DFT results

Calculations on a Mg vacancy (VMg) in olivine-type Mg₂GeSe₄ (site 4c at 0.23 0.25 0.5, in the growth that favours it most) with r2SCAN with HSE06 band edges (remark: further charges may be stable) yield a defect formation energy at the valence band maximum (q = +4) of 1.46 eV, a defect formation energy at the valence band maximum (q = +3) of 1.17 eV, a defect formation energy at the valence band maximum (q = +2) of 1.08 eV, a defect formation energy at the valence band maximum (q = 0) of 1.83 eV, a defect formation energy at the valence band maximum (q = -1) of 2.62 eV and a defect formation energy at the valence band maximum (q = -2) of 3.61 eV.
With r2SCAN with HSE06 band edges, we obtain for interstitial Ru (Ruᵢ) in LiMg₂RuH₇ (P6₃/mmc, #194) (in equilibrium with the phases into which the crystal would decompose) an E_form (EF at midgap) of 1.81 eV.
Calculations on a (001)-oriented surface of YRuSi (Pnma, #62) (Y-terminated, with Si beneath) with r²SCAN yield a work function Φ of 2.67 eV.
Calculations on the (01-11) surface of Y2O2(CN2) (P-3m1) (ending in O over N, from the bulk band edges) with r²SCAN yield an ionization energy of 5.86 eV.
With HSE06, we obtain for the Sc–C complex (ScAl–CN) in AlN (aluminium nitride) (remark: C_N–Sc_Al(+4) may not be converged) a net magnetic moment of the defect with charge +4 of 1 Bohr magnetons.
Calculations on interstitial Mg diffusion in chalcopyrite magnesium germanium diphosphide (ion charge: 2, path: the easiest) with HSE06 on a learned potential's paths yield an E_mig of 0.50 eV.
With r²SCAN, we obtain for a dilute Sb solute in Mg17Al12 (I-43m) (remark: it replaces Al; with a chemical potential of 0.0 eV for the replaced atom) a heat of solution with respect to the pure elemental solute of 0.15 eV.
Calculations on a substitutional F impurity at the O site (FO) in CsNO₂ (caesium nitrite) (P3₁21, #152) with r2SCAN with HSE06 band edges (remark: further charges may be stable) yield a no. of unpaired e⁻ (charge +1) of 0.00 and a no. of unpaired e⁻ (charge 0) of 1.
With r2SCAN+rVV10 with HSE06 band edges, we obtain for Pd vacancy in LaPdBi (F-43m) (in the growth that favours it most) a defect formation energy at the valence band maximum (q = 0) of 0.23 eV.
Calculations on F on Se's site in CsAs2Se3 (Pnma) (site 8d at 0.12 0.51 0.34) with r2SCAN+rVV10 with HSE06 band edges yield a no. of unpaired e⁻ (charge +1) of 0.00, a no. of unpaired e⁻ (charge 0) of 1 and a no. of unpaired e⁻ (charge -1) of 0.00.
Calculations on a random solid solution of Ca(VₓSc₁₋ₓ)₂O₄ (x = 0.25) (P2₁/c, #14) with r2SCAN+U yield an average V–O bond length of 2.07 angstrom and an average Sc–O bond length of 2.12 angstrom.
Calculations on a (010)-oriented surface of CdZn₂O₃ (Cc, #9) (CdZnO-terminated, with O beneath) with r²SCAN yield a γ_surf of 1.05 J m⁻².